DFT results

LaBi3S6 in Pmn21 by HSE => calculated energy band gap 1.9 eV
Ta3Ga in Pm-3n by r²SCAN => crystal density 14.80 g/cm3, decomposition energy (negative if stable) 106 meV per atom, cohesive energy of the solid 6.80 eV per atom, total DOS at the Fermi energy 1.41 per eV per atom
CaTi5Pd2 intermetallic in P4/mmm by r²SCAN => crystal density 5.63 g/cm3, decomposition energy (negative if stable) 74 meV per atom, cohesive energy of the solid 4.49 eV per atom, total DOS at the Fermi energy 0.92 per eV per atom
B2 Hf1 K2 O6 in P-3 by r²SCAN => formation energy -2.8 eV per atom
lead dysprosium tantalum oxide Pb2DyTaO6 in C2 by PBEsol, at 0 K, by one route => spontaneous polarization P_s 16.0 μC/cm²
lithium magnesium germanide LiMgGe in Pmmn, wavelength: 250, thickness: 10 by GGA-PBEsol => b* -8, chroma C* 9, α_sol (flat surface) 43 %, visible light transmittance of a film 10 nm thick 15 %, width of the energy window where the principal components of Re ε differ in sign 1.29 eV, difference in reflectivity between polarization directions at a wavelength of 250 nm 8 points
LiIn2SbO6 in Pmn21 by r²SCAN => crystal density 6.18 g/cm3, decomposition energy (negative if stable) -13 meV per atom, cohesive energy of the solid 4.46 eV per atom
cesium potassium palladium carbide Cs4K2Pd3C6 in P31m by HSE => calculated energy band gap 2.5 eV
F8 La2 O4 Sr5 in P-1, without spin polarization by r2SCAN+rVV10 => crystal density 4.63 g/cm3, cohesive energy of the solid 5.85 eV per atom
iron cobalt nitride Fe3CoN in Pm-3m by r²SCAN => cell volume per atom 11 Å^3/atom
Br2 F1 Sb1 in Cm by r²SCAN => electronic dielectric constant 3.80
potassium lead sulfide K2Pb2S3 in C2/c by r²SCAN => frequency of the highest optical mode at q = 0 neglecting LO–TO splitting 275 1/cm, strongest IR peak wavenumber 173 1/cm, strongest IR peak intensity normalized to the sum of all IR intensities 32 %, band strength A of the most intense infrared absorption 550 km/mol per formula unit, total IR intensity per unit volume 7.28 km/mol per Å³
F4 O4 Zr3 in P-6 by r²SCAN (remark: without LO-TO splitting) => highest phonon wavenumber at q = 0 (without LO–TO splitting) 810 1/cm
Br1 O2 Sb1 Sr1 in Cmcm by HSE => calculated energy band gap 3.9 eV
barium uranium oxide Ba2UO5 in C2/c by r²SCAN => net magnetic moment μ 0.0 Bohr magnetons per atom
SrCaSi in Pnma by r2SCAN with independent particles and r2SCAN's gap => electronic contribution to the relative permittivity at the independent-particle level 13.03, difference in optical absorption threshold between polarizations 0.75 eV